monoclinic Ti$_{2}$GeSi$_{3}$ (P2), As substitutional on Ge (AsGe) (site 1 of 2), 1 in every 6 substituted by r²SCAN → density of states within about 0.4 eV of the Fermi level 0.321 states/eV per atom
monoclinic As$_{4}$P (Cm) by PBE+D3(BJ) → density of states within about 0.4 eV of the Fermi level 0.142 states/eV per atom
MoIr (R-3m), neutral Ir vacancy, 32-atom cell by GGA-PBEsol → density of states within about 0.4 eV of the Fermi level 0.860 states/eV per atom
orthorhombic TaWMo$_{2}$Si$_{8}$ (Pmmm) by r²SCAN → density of states within about 0.4 eV of the Fermi level 0.203 states/eV per atom
monoclinic HfTiSi$_{4}$ (Pm) by TPSS → density of states within about 0.4 eV of the Fermi level 0.285 states/eV per atom
rhombohedral Li$_{4}$Au$_{2}$GaPb (R3m), In substitutional on Pb (InPb), 1 in every 4 substituted by RPBE+D3 → density of states within about 0.4 eV of the Fermi level 0.290 states/eV per atom
Sn4SiGe3 (Pm), neutral Ge vacancy (site 3 of 3), 32-atom cell by GGA-PBE → density of states within about 0.4 eV of the Fermi level 0.257 states/eV per atom
rhombohedral Hf$_{8}$C$_{5}$ (R$\bar{3}$m) by GGA-PBEsol → density of states within about 0.4 eV of the Fermi level 0.398 states/eV per atom
Nb$_{2}$CAs MAX phase by SCAN → density of states within about 0.4 eV of the Fermi level 0.324 states/eV per atom
cubic Mg$_{4}$AgAu$_{3}$ (Im$\bar{3}$m) by PBE+D4 → density of states within about 0.4 eV of the Fermi level 0.277 states/eV per atom, energy of mixing from MgAu and MgAg in the Pm-3m structure -3.619 meV/atom
orthorhombic TaNb$_{3}$As$_{2}$P$_{2}$ (Pmm2) by GGA-PBEsol → density of states within about 0.4 eV of the Fermi level 0.254 states/eV per atom
TaNb2N3 (Pmn21) by SCAN → density of states within about 0.4 eV of the Fermi level 0.085 states/eV per atom
rhombohedral HfTaC$_{2}$ (R$\bar{3}$m), N substitutional on C (NC), 12.5% N doping by DFT-LDA → density of states within about 0.4 eV of the Fermi level 0.268 states/eV per atom
TaWSSe3 (P3m1) by optB88-vdW (remark: doubtful) → density of states within about 0.4 eV of the Fermi level 0.386 states/eV per atom
monoclinic Hf$_{3}$Zr$_{2}$TiN$_{6}$ (C2/m) by GGA-PBEsol → density of states within about 0.4 eV of the Fermi level 0.336 states/eV per atom
hexagonal HfWN$_{2}$ (P$\bar{6}$m2), O substitutional on N (ON), 12.5% O doping by GGA-PBE → density of states within about 0.4 eV of the Fermi level 0.301 states/eV per atom
hexagonal BaPt$_{5}$ (P6/mmm), Zn substitutional on Pt (ZnPt) (6-fold site), 10% Zn doping by GGA-PBE (remark: doubtful: the average over energy may be far from the value at the Fermi level itself, and can even change the other way) → density of states within about 0.4 eV of the Fermi level 0.660 states/eV per atom
trigonal GeSi$_{3}$C$_{3}$Sn (P3m1) by GGA-PBE → density of states within about 0.4 eV of the Fermi level 0.137 states/eV per atom
Pb2Ge5Si5 (P3m1), neutral Ge vacancy (site 3 of 5), 36-atom cell by GGA-PBEsol → density of states within about 0.4 eV of the Fermi level 0.244 states/eV per atom
WMoGe2Si2 (P4mm), neutral W vacancy, 24-atom cell by GGA-PBEsol → density of states within about 0.4 eV of the Fermi level 0.248 states/eV per atom
trigonal YSc$_{5}$N$_{6}$ (P$\bar{3}$m1), O substitutional on N (ON) (site 3 of 3), 4.17% O doping by DFT-LDA (remark: doubtful) → density of states within about 0.4 eV of the Fermi level 0.057 states/eV per atom
trigonal Nb$_{2}$SSe$_{3}$ (P3m1) by PBE+D3(BJ) (remark: doubtful) → density of states within about 0.4 eV of the Fermi level 0.696 states/eV per atom
Ni2Si (Fm-3m), neutral Si interstitial, 24-atom cell by RPBE → density of states within about 0.4 eV of the Fermi level 0.597 states/eV per atom
rhombohedral CoCuSi$_{4}$ (R$\bar{3}$m), Ni substitutional on Co (NiCo), 1 in every 4 substituted by GGA-PBEsol → density of states within about 0.4 eV of the Fermi level 0.295 states/eV per atom
rhombohedral TaNbW$_{5}$Mo (R3m) by GGA-PBEsol → density of states within about 0.4 eV of the Fermi level 0.444 states/eV per atom
Z phase (NbCrN) by GGA-PBE → density of states within about 0.4 eV of the Fermi level 0.404 states/eV per atom
S4VW (Amm2), neutral antisite vanadium on the W sublattice, 24-atom supercell at -3% (10-10) epitaxial strain by r²SCAN+rVV10 → density of states within about 0.4 eV of the Fermi level 0.283 states/eV per atom, spin polarisation near the Fermi level -25.28 %, net spin moment of the cell 3.707 μB, largest spin moment on one atom 0.817 μB
cubic ZrN by GGA-PBE → density of states within about 0.4 eV of the Fermi level 0.316 states/eV per atom
SnGe4 (Cm) by r²SCAN → density of states within about 0.4 eV of the Fermi level 0.034 states/eV per atom
trigonal WMoN$_{2}$ (P3m1), P substitutional on N (PN) (next to 1 Mo and 3 W), 1 in every 18 substituted by GGA-PBE → density of states within about 0.4 eV of the Fermi level 0.641 states/eV per atom
trigonal TaSiC$_{2}$ (P3m1), As substitutional on C (AsC) (next to 4 Ta), 1 in every 16 substituted by r²SCAN → density of states within about 0.4 eV of the Fermi level 0.249 states/eV per atom
monoclinic CSi$_{3}$ (Pm), Al substitutional on Si (AlSi) (site 9 of 9), 1 in every 18 substituted by r²SCAN → density of states within about 0.4 eV of the Fermi level 0.098 states/eV per atom